DFT results

Crystal & Symmetry & Case & Functional & Remark & Result \\
\hline
AsPRu2Ti2 & P-6 & - & MACE-MPA-0 (machine-learned potential) & - & lowest optical-branch frequency at the BZ center (negative for an imaginary mode) 65.42 cm^-1 \\
ScRuCd2 intermetallic & Fm-3m & - & DFT (r2SCAN) & - & cell volume per atom 18.2 Å^3/atom \\
AsNb3P2 & Cm & - & DFT (LDA) & doubtful: the average over energy may be far from the value at the Fermi level itself, and can even change the other way & density of states within about 0.4 eV of the Fermi energy 0.301 states/eV per atom \\
Au2CuIn intermetallic & P4/mmm & +3% biaxial strain in (001), no Poisson relaxation & DFT-PBEsol & - & density of states within about 0.2 eV of the Fermi energy 0.311 states/eV per atom; mean Fermi velocity ⟨v_F⟩ 11.01 10⁵ m/s \\
Ti2Ta intermetallic & P3m1 & - & PET-MAD-S 1.6 (machine-learned potential) & - & G_VRH 38.28 GPa; Young's modulus (Voigt–Reuss–Hill average) 103.9 GPa; c11 194.4 GPa; c12 80.11 GPa; c13 88.05 GPa; c33 192.9 GPa \\
Pb4S2SnTe3 & C2/m & +1% biaxial strain in (001), no Poisson relaxation & DFT-PBEsol & doubtful: the gap is so narrow that the bands may be crossed or inverted & computed band gap 0.05 eV \\
Ge3N8Si3 & R3 & (0001) plane strained biaxially by -1.2% & DFT-PBEsol & - & strain perpendicular to the (0001) plane 0.635 % \\
GeSi3 & P3m1 & - & DFT-PBE & - & computed band gap 0.38 eV \\
LiTaO3 (lithium metatantalate) & Cmcm & - & optB88-vdW & without LO-TO splitting & highest phonon wavenumber at q = 0 (without LO–TO splitting) 879 cm^-1 \\
TiSnTe4 (titanium tin telluride) & Imma & - & revPBE & - & density of states within about 0.4 eV of the Fermi energy 0.578 states/eV per atom \\
CaClCsI2 & P4/mmm & - & DFT-PBE & - & computed band gap 3.92 eV \\
HgZnSSe & P3m1 & - & Stillinger-Weber (force field) & - & cell volume per atom 23.8 Å^3/atom \\